DFT results

With r²SCAN ΔSCF on r²SCAN+rVV10 geometries, we obtain for a surface W atom (bonded to 10 W, and to O and C of the adsorbate; 0.2 Å above the adsorbate-free surface's top heavy atom) beside intact adsorbed CO2 on clean (110) surface of tungsten (coverage 0.88 per nm²) (remark: its lab check passed, but had no case like this; at best metastable, as a reacted form is lower) a W 4f7/2 BE (vs. EF, one-point calibration to experiment) of 31.59 eV, an EB(W 4f7/2) − EB(substrate W 4f7/2) of 0.20 eV, an initial-state contribution to the substrate-referenced tungsten 4f7/2 binding-energy shift of 0.37 eV and a core-hole screening contribution to the W 4f7/2 BE shift relative to the substrate signal of -0.17 eV.

With DFT (r2SCAN), we obtain for Al (aluminium) (#225) (in biaxial tension in (110), equal strains in the plane, free along its normal) a relative volume change at 0.8% biaxial strain of 1.0 %, a relative volume change at 2% biaxial strain of 2.5 %, a relative volume change at 4% biaxial strain of 5.2 %, a relative volume change at 6% biaxial strain of 8.1 %, a relative volume change at 8% biaxial strain of 11.3 % and a relative volume change at 10% biaxial strain of 14.6 %.